Calculations on Cu(hfac)2 adsorbed on Al-terminated θ-CuAl2(001) precovered with 15.9 Al per nm² (1.83 nm² cell, hfac: hexafluoroacetylacetonate) with r²SCAN+rVV10//rev-vdW-DF2 (remark: the same calculation in rev-vdW-DF2 missed its lab check on clean surfaces; it may split as it lands) yield an adsorption energy (negative values indicate binding) of -4.73 eV.

With PBEsol on r²SCAN+rVV10 geometries, we obtain for an antipolar o-Hf₀.₅Zr₀.₅O₂ (100) film (Pbca, freestanding, 6 cation layers thick) (uncapped, strained -3% along both in-plane axes, Hf and Zr each occupying every other cation plane, face indexed on a 10.0 × 5.2 × 5.1 Å lattice) (remark: not checked against measurements) a total energy of the uncleaved crystal at matching strain relative to that of undeformed monoclinic bulk (space group P21/c) of 114.0 meV per cation.

Calculations on the surface step H₂O* + I* ⟶ HI* + OH* on Al₃Ti(110) terminated by Al with harmonic transition-state theory on optB88-vdW//rev-vdW-DF2 (remark: the same calculation in rev-vdW-DF2 missed its lab check on barriers; a lower minimum lies just before the saddle) yield a log10 of the forward rate constant in s⁻¹ at 200 °C, per site at unit coverages of 7.1, a log10 of the forward rate constant in s⁻¹ at 300 °C, per site at unit coverages of 7.9 and a log10 of the forward rate constant in s⁻¹ at 400 °C, per site at unit coverages of 8.5.

Calculations on a Zn atom (bonded to 4 O; 2.44 Å from the defect) at interstitial H (charge -1; as a hydroxyl; nearest metals Zn at 2.2 Å, Zn at 2.4 Å, Zn at 2.4 Å, Zn at 2.4 Å and Zn at 2.4 Å) in a-In-Zn-O (cation ratio In:Zn = 1:3) with DFT (r2SCAN) (remark: such values missed their lab check; a learned potential made the glass; it may ionize in a larger cell; metals trap two of the electrons, and in HSE06 such forms are almost never as stable as charge +1; the sign means little, as η is near 1) yield a ⁶⁷Zn quadrupole coupling constant (C_Q) of -23.0 MHz and a η_Q of 0.94.

With DD-PBE0 on HSE06 geometries, we obtain for O_P in zinc blende GaP [F-43m, no. 216] (charge 0, spin 1/2, about C3v symmetry, nucleus: P with 4 Ga at 2.35 to 2.39 Å, 4.42 Å from the atom with the most spin, mean of 6 alike) (remark: the isotropic part lacks core polarization) an isotropic ³¹P hyperfine coupling constant of 4.71 MHz and an axial hyperfine parameter b of phosphorus-31 (with A∥ = a + 2b) of 2.39 MHz.

Calculations on a Si atom (bonded to H and 3 N, and to O of the surface) of intact adsorbed SiH(NMe2)3 on pristine surface of amorphous InGaZnO₄ (at a coverage of 0.86/nm²) with r²SCAN ΔSCF on r²SCAN+rVV10 geometries (remark: not checked against measurements; one small patch, and a learned potential made the glass; at best metastable, as a reacted form is lower; a bond of the surface opens) yield a core-level Si 2p3/2 binding-energy shift (relative to Si bonded to H and 3 N in gaseous SiH(NMe2)3) of 0.84 eV, an initial-state part of the Si 2p3/2 shift (relative to Si bonded to H and 3 N in gaseous SiH(NMe2)3) of 2.04 eV and a final-state (screening) part of the Si 2p3/2 shift (relative to Si bonded to H and 3 N in gaseous SiH(NMe2)3) of -1.20 eV.

Calculations on a Cl atom (in Cl2In; bonded to In) of reacted InCl3 (split into Cl2In (on Co and Si) and Cl (on Co and Si)) on clean Si-Co-Si trilayer-terminated CoSi₂(111) (at a coverage of 0.91/nm²) with RPBE ΔSCF on r²SCAN+rVV10 geometries (remark: its lab check passed, but had no case like this; other products may be lower; a charge-transfer final state, so the main line may lie higher) yield a Cl 2p3/2 binding energy (referenced to the Fermi level, calibrated to one measured line) of 198.38 eV.

Calculations on the reaction O-H* + RuCpEt(CO)2 → O-Ru(C5H5)(CO)2* + C2H6 (RuCpEt(CO)2 = dicarbonyl(cyclopentadienyl)(ethyl)ruthenium) on a-TiO₂ with an OH site density of 4.1 sites/nm² (surface cell area 1.46 nm², p = 10 Pa) with transition-state theory on HSE06-D3(BJ)//r²SCAN+rVV10 (remark: r2SCAN+rVV10 missed its lab check on sticking probabilities; one patch of a glass that a learned potential made) yield an Arrhenius activation energy at 250 °C, relative to the adsorbed state of 1.03 eV, a log10 of the rate constant from the adsorbed state in s⁻¹ at 250 °C of 2.6, a log k_b (base 10, backward reaction, s⁻¹) at 250 °C of -2.7 and a log10 of the reaction probability at 250 °C of -5.1.

With r²SCAN+rVV10, we obtain for the band of the O-H stretch of OH bonded to Si (2 modes per cell) at the reacting site before the step O-H* + SiH3(NiPr2) → O-SiH3* + HNiPr2 on a-SiO₂ terminated by OH at an areal density of 4.1 nm⁻² (supercell cross-section 1.5 nm²) (remark: not checked against measurements; one small patch, and a learned potential made the glass) an I_IR per cell (E ⊥ surface) of 110 km/mol.

Calculations on Mo on Nb's site in ferroelectric LiNbO3 [R3c] with hybrid DFT (HSE06) yield a highest stable charge state of 1 e and a lowest value of q among the stable charge states of -2 e.

Calculations on Tiᵢ in baddeleyite-type HfO₂ (total magnetic moment 0 μB for q = +2 and 1 μB for q = +1) with DD-r²SCAN (remark: the spin is unsure; a lower electronic state was found; from an extrapolated curve; such barriers missed their lab check, and real ones can be far lower) yield a height of the crossing point above the initial-state minimum in the configuration coordinate diagram, electron capture at q = +2 of 0.36 eV.

Calculations on thermal ALD of Rh on Rh(111) using RhCl₃ and CH₃CH₂OH (doses: 10 Pa for 2 s then 100 Pa for 10 s, with 5 s purges) with a mean-field microkinetic model on rev-vdW-DF2 (worse than guessing on published processes) (remark: this model missed its lab check; by-products leave only because the model's crowding weakens their binding; unlimited, CVD-like growth from an endless supply of gas; growth may be false, as a reactant would probably just condense) yield a net Rh atom uptake per ALD cycle at 300 °C of 3.1 atoms/nm².